First-principles data

harmonic transition-state theory on RPBE//rev-vdW-DF2 gives the reaction Ru(EtCp)* → Ru* + (EtCp)* on Ru(10-11) (remark: an earlier saddle may be higher; only an estimate, as no saddle converged) a log10 of the forward rate constant in s⁻¹ (200 °C) of -1.4, a log10 of the forward rate constant in s⁻¹ (300 °C) of 1.1, a log10 of the forward rate constant in s⁻¹ (400 °C) of 2.8 and a log10 of the backward rate constant in s⁻¹ (300 °C, per site at unit coverages) of 6.5.
harmonic transition-state theory on optB88-vdW//rev-vdW-DF2 gives the reaction CH3I* → CH3* + I* on Al-terminated Al3Ta(110) (remark: the same calculation in rev-vdW-DF2 missed its lab check on barriers) a log10 of the forward rate constant in s⁻¹ (200 °C) of 7.6, a log10 of the forward rate constant in s⁻¹ (300 °C) of 8.5, a log10 of the forward rate constant in s⁻¹ (400 °C) of 9.1, a log10 of the backward rate constant in s⁻¹ (300 °C, per site at unit coverages) of -6.7 and a log10 of the reaction probability per collision from the gas (300 °C) of -2.3.
harmonic transition-state theory on optB88-vdW//rev-vdW-DF2 gives the reaction Ti(CH3CH(CH3)O)(NH)* → Ti(CH3CH(CH3)O)N* + H* on N/Ti-terminated TiN(100) (remark: the same calculation in rev-vdW-DF2 missed its lab check on barriers; the barrier may be too low, as DFT didn't follow the whole path) a log10 of the forward rate constant in s⁻¹ (200 °C) of 3.1, a log10 of the forward rate constant in s⁻¹ (300 °C) of 4.7, a log10 of the forward rate constant in s⁻¹ (400 °C) of 5.9 and a log10 of the backward rate constant in s⁻¹ (300 °C, per site at unit coverages) of 12.3.
harmonic transition-state theory on RPBE//rev-vdW-DF2 gives the reaction ScCl3* + H* → ScCl2* + HCl* on Al/Sc-terminated Al3Sc(111) precovered with 10.3 H per nm² (1.16 nm² cell) (remark: the barrier may be far too high, as the path may not begin at the reactant's lowest pose; the layer rearranges into a higher form than its reference, and a lower one may exist; the saddle is mainly another motion than the bond's breaking; may be too fast, as any rise to the separated fragments isn't counted) a log10 of the forward rate constant in s⁻¹ (200 °C, per site at unit coverages) of -10.5, a log10 of the forward rate constant in s⁻¹ (300 °C, per site at unit coverages) of -6.0 and a log10 of the forward rate constant in s⁻¹ (400 °C, per site at unit coverages) of -2.8.
harmonic transition-state theory on r²SCAN+rVV10//rev-vdW-DF2 predicts that the reaction Mo(NH)(CO)3* → Mo(NH)(CO)2* + CO* on Mo/N-terminated β-Mo2N(001) (remark: the same calculation in rev-vdW-DF2 missed its lab check on barriers; only an estimate, as no saddle converged) has a log10 of the forward rate constant in s⁻¹ (200 °C) of 8.4, a log10 of the forward rate constant in s⁻¹ (300 °C) of 9.2, a log10 of the forward rate constant in s⁻¹ (400 °C) of 9.7 and a log10 of the backward rate constant in s⁻¹ (300 °C, per site at unit coverages) of 7.3.
harmonic transition-state theory on rev-vdW-DF2 gives the dissociation step *CHC → *CH + *C on the Si-terminated (111) facet of NiSi₂ (remark: this method missed its lab check on barriers; the surface itself rearranges) a log10 of the forward rate constant in s⁻¹ (200 °C) of -11.3, a log10 of the forward rate constant in s⁻¹ (300 °C) of -7.1, a log10 of the forward rate constant in s⁻¹ (400 °C) of -4.1 and a log10 of the backward rate constant in s⁻¹ (300 °C, per site at unit coverages) of 4.5.
harmonic transition-state theory on RPBE//rev-vdW-DF2 gives the reaction H2* → 2 H* on Mo(110) precovered with 2.3 PhEt per nm² (1.75 nm² cell, PhEt: ethylbenzene) (remark: it may split as it lands) a log10 of the forward rate constant in s⁻¹ (200 °C) of 13.0, a log10 of the forward rate constant in s⁻¹ (300 °C) of 13.1 and a log10 of the forward rate constant in s⁻¹ (400 °C) of 13.1.
harmonic transition-state theory on r²SCAN+rVV10//rev-vdW-DF2 predicts that the elementary step CH₃NH₂* + * → CH₃NH* + H* on tetragonal WSi₂(112) with Si termination (remark: the same calculation in rev-vdW-DF2 missed its lab check on barriers) has a log10 of the forward rate constant in s⁻¹ (200 °C) of 4.3, a log10 of the forward rate constant in s⁻¹ (300 °C) of 5.8, a log10 of the forward rate constant in s⁻¹ (400 °C) of 6.9, a log10 of the backward rate constant in s⁻¹ (300 °C, per site at unit coverages) of -1.2 and a log10 of the reaction probability per collision from the gas (300 °C) of 0.0.
harmonic transition-state theory on RPBE//rev-vdW-DF2 predicts that the reaction Al(Me-amd)Cl* → Al(Me-amd)* + Cl* on Al/Ir-terminated IrAl(110) (Me-amd: N,N'-dimethylacetamidinate) has a log10 of the forward rate constant in s⁻¹ (200 °C) of 13.0, a log10 of the forward rate constant in s⁻¹ (300 °C) of 13.1, a log10 of the forward rate constant in s⁻¹ (400 °C) of 13.1 and a log10 of the backward rate constant in s⁻¹ (300 °C, per site at unit coverages) of 7.2.
harmonic transition-state theory on optB88-vdW//rev-vdW-DF2 gives the reaction CH3CH* → CH3C* + H* on Si-terminated MnP-type RhSi(011) (axes b < a < c) (remark: the same calculation in rev-vdW-DF2 missed its lab check on barriers) a log10 of the forward rate constant in s⁻¹ (200 °C) of 0.3, a log10 of the forward rate constant in s⁻¹ (300 °C) of 2.6, a log10 of the forward rate constant in s⁻¹ (400 °C) of 4.2 and a log10 of the backward rate constant in s⁻¹ (300 °C, per site at unit coverages) of 8.6.
harmonic transition-state theory on RPBE//rev-vdW-DF2 gives the reaction TiCpCl3* + H* → TiCl3* + CpH* on Si-terminated TiSi(210) (axes b < c < a) (remark: the saddle is only one stage's, and another may be higher; a lower path, on which other bonds change too, may exist; a much lower path may exist; DFT didn't follow the whole path) a log10 of the forward rate constant in s⁻¹ (200 °C, per site at unit coverages) of -2.4, a log10 of the forward rate constant in s⁻¹ (300 °C, per site at unit coverages) of 0.4, a log10 of the forward rate constant in s⁻¹ (400 °C, per site at unit coverages) of 2.3 and a log10 of the backward rate constant in s⁻¹ (300 °C, per site at unit coverages) of 4.8.
harmonic transition-state theory on rev-vdW-DF2 predicts that conversion of the ring species cyclo[C(CH₂CH₃)CH₂CH₂CH₂CH]* to cyclo[C(CH₂CH₃)CH₂CH₂CHCH]* with release of H* onto Ni(111) (remark: this method missed its lab check on barriers) has a log10 of the forward rate constant in s⁻¹ (200 °C) of 10.9, a log10 of the forward rate constant in s⁻¹ (300 °C) of 11.3, a log10 of the forward rate constant in s⁻¹ (400 °C) of 11.6, a log10 of the backward rate constant in s⁻¹ (300 °C, per site at unit coverages) of 7.7 and a log10 of the reaction probability per collision from the gas (300 °C) of 0.0.
harmonic transition-state theory on r²SCAN+rVV10//rev-vdW-DF2 predicts that CCHC(a) → CHC(a) + C(a) on the rhodium (111) surface (remark: the same calculation in rev-vdW-DF2 missed its lab check on barriers; the slab's lower magnetic state isn't used) has a log10 of the forward rate constant in s⁻¹ (200 °C) of 2.2, a log10 of the forward rate constant in s⁻¹ (300 °C) of 4.2, a log10 of the forward rate constant in s⁻¹ (400 °C) of 5.6 and a log10 of the backward rate constant in s⁻¹ (300 °C, per site at unit coverages) of 1.7.
harmonic transition-state theory on optB88-vdW//rev-vdW-DF2 gives SiCl₃* dissociation to SiCl₂* and Cl* on Mo/Si-terminated t-MoSi₂(110) (remark: the same calculation in rev-vdW-DF2 missed its lab check on barriers) a log10 of the forward rate constant in s⁻¹ (200 °C) of 12.9, a log10 of the forward rate constant in s⁻¹ (300 °C) of 13.0, a log10 of the forward rate constant in s⁻¹ (400 °C) of 13.0 and a log10 of the backward rate constant in s⁻¹ (300 °C, per site at unit coverages) of 11.5.
harmonic transition-state theory on optB88-vdW//rev-vdW-DF2 gives loss of one H atom from adsorbed CH₃ to the surface, forming CH₂* and H*, on Al-terminated CuAl₂(001) (θ phase) (remark: the same calculation in rev-vdW-DF2 missed its lab check on barriers) a log10 of the forward rate constant in s⁻¹ (200 °C) of -2.7, a log10 of the forward rate constant in s⁻¹ (300 °C) of -0.1, a log10 of the forward rate constant in s⁻¹ (400 °C) of 1.7 and a log10 of the backward rate constant in s⁻¹ (300 °C, per site at unit coverages) of -0.5.
harmonic transition-state theory on RPBE//rev-vdW-DF2 gives Al(C₂H₅)Br(ads) → Al(C₂H₅)(ads) + Br(ads) on Al-terminated Al₃Ti(110) a log10 of the forward rate constant in s⁻¹ (200 °C) of 11.3, a log10 of the forward rate constant in s⁻¹ (300 °C) of 11.5, a log10 of the forward rate constant in s⁻¹ (400 °C) of 11.6 and a log10 of the backward rate constant in s⁻¹ (300 °C, per site at unit coverages) of 11.9.